Calculated properties

HSE06 predicts that the (10-11) surface of Sr2P (R-3m) (11.2 Å film) has a computed band gap of 0.00 eV.